DFT results

Crystal  Space group  System  Method  Remark  Result  expt.
rutile titanium(IV) oxide  -  complex of interstitial H and a Nb atom occupying a Ti lattice site  HSE  sensitive to the host's soft mode; shallow levels aren't counted  highest thermodynamically stable charge state 2 e; lowest stable charge state 0 e  -
Cu2ZnSi0.25Ge0.75S4  No. 31  random solid solution  r²SCAN  -  formation energy -0.59 eV atom⁻¹  -
Mg3As2  Ia-3  Zn on Mg's site, in the growth that favours it most  r²SCAN with HSE06 band edges  -  E_form (EF at midgap) 0.21 eV  -
tetragonal Pt8Al21(100) surface  No. 88  terminated by half a layer of Al over Al and Al  r²SCAN  -  out-of-plane displacement of outer aluminum atoms (positive away from the slab centre) -0.40 Å  -
cubic trimagnesium dinitride  No. 206  Li atom occupying a Mg lattice site, defect formation energy minimized over growth conditions  r²SCAN with HSE06 band edges  further charges may be stable  E_form (EF at midgap) 1.42 eV  -
triclinic CaAsO3(100) surface  No. 2  terminated by 2 O over O  r²SCAN  -  out-of-plane displacement of outer oxygen atoms (positive away from the slab centre) -0.09 Å  -
CaBiS2F  P4/nmm  (112) surface, ending in CaS over Bi, from the bulk band edges  HSE  -  valence band maximum below the vacuum level 4.85 eV  -
cubic chromium(III) nitride  -  -  r²SCAN  -  formation energy -0.86 eV atom⁻¹  formation enthalpy -123.1 kJ/mol (298 K)
orthorhombic caesium dinitramide(100) surface  No. 29  terminated by O over Cs and N, from the bulk band edges  HSE  -  valence band maximum below the vacuum level 7.37 eV  -
GaSe2  P1  O on Se's site, site 1a at 0.84 0.42 0.97  HSE  -  (−1/0) thermodynamic transition level above the valence band edge 1.41 eV; (−1/0) thermodynamic transition level below the conduction band edge 0.19 eV  -
NiMn0.75Rh0.25F6  R-3  random alloy  r²SCAN+U  -  formation energy -2.33 eV atom⁻¹  -
orthorhombic nickelous sulfate(001) surface  No. 63  terminated by half a layer of Ni over O  r²SCAN+U  -  out-of-plane displacement of outer nickel atoms (positive away from the slab centre) -0.37 Å  -
orthorhombic beryllium silicon nitride  -  P atom occupying a Si lattice site  r²SCAN with HSE06 band edges  further charges may be stable  (−1/+1) thermodynamic transition level above the valence band edge 5.43 eV; (−1/+1) thermodynamic transition level below the conduction band edge 1.07 eV; (−3/−1) thermodynamic transition level above the valence band edge 6.25 eV; (−3/−1) thermodynamic transition level below the conduction band edge 0.25 eV  -
beta-carborundum  -  complex of a Si vacancy defect and a B atom occupying a C lattice site  HSE  B_C–v_Si(+1) can rearrange into a lower defect  net magnetic moment of the defect with charge +1 0 Bohr magnetons  -
RbBaTaS4  Pnma  (001) surface, ending in Ba over 2 S  r²SCAN+rVV10  -  surface formation energy 0.36 J m-2  -
monoclinic La2ZnPdO6  No. 14  La-on-Pd antisite defect  HSE  -  (0/+1) thermodynamic transition level above the valence band edge 0.21 eV; (0/+1) thermodynamic transition level below the conduction band edge 2.73 eV; (−1/0) thermodynamic transition level above the valence band edge 0.66 eV; (−1/0) thermodynamic transition level below the conduction band edge 2.28 eV  -
YAg3P2S8  C2/c  (001) surface, ending in P over 2 S and S, from the bulk band edges  r²SCAN  -  EA 3.32 eV  -
Ba4Nb2TeO12  R3m  interstitial O  r²SCAN with HSE06 band edges  further charges may be stable  (+3/+4) thermodynamic transition level above the valence band edge 0.28 eV; (+3/+4) thermodynamic transition level below the conduction band edge 4.15 eV; (+2/+3) thermodynamic transition level above the valence band edge 0.66 eV; (+2/+3) thermodynamic transition level below the conduction band edge 3.77 eV; (+1/+2) thermodynamic transition level above the valence band edge 0.73 eV; (+1/+2) thermodynamic transition level below the conduction band edge 3.70 eV  -
AgRh0.767In0.233O2  No. 166  random solid solution  r²SCAN  -  mean separation between nearest-neighbor indium and oxygen atoms 2.16 Å; mean separation between nearest-neighbor rhodium and oxygen atoms 2.05 Å  -
ordered zinc-blende SiGe  -  Hf_i diffusion, charge state +1, unpaired electrons: 3  HSE  If the spin changes on the way, to 1 unpaired electrons, the barrier in r2SCAN could be as low as 1.88 eV; If the spin changes on the way, to 1 unpaired electrons, the barrier in HSE06 could be as low as 1.95 eV  migration energy for three-dimensional diffusion 2.26 eV  -
Co2Si  Pnma  dilute P solute  r²SCAN  it replaces Si  dissolution energy at saturation 0.36 eV; volume difference relative to the pure host -0.6 Å³ per solute atom  -
triclinic C10H12CdN4O4(01-1) surface  No. 2  terminated by H over H (out of CONH), C, H, CO (out of C3O), O (out of CONH), H, Cd and N, from the bulk band edges  HSE  -  valence band maximum below the vacuum level 6.31 eV  -
Sc6GeS4  Cmcm  (130) surface, ending in half a plane of ScGe over Sc  r²SCAN  -  out-of-plane displacement of outer germanium atoms (positive away from the slab centre) 0.01 Å; out-of-plane displacement of outer scandium atoms (positive away from the slab centre) -0.31 Å  -
monoclinic zirconium(IV) fluoride  No. 14  Zr self-interstitial, defect formation energy minimized over growth conditions  r²SCAN with HSE06 band edges  further charges may be stable  defect formation energy at the valence band maximum (q = +4) -21.93 eV; defect formation energy at the valence band maximum (q = +3) -16.15 eV; defect formation energy at the valence band maximum (q = +2) -10.57 eV  -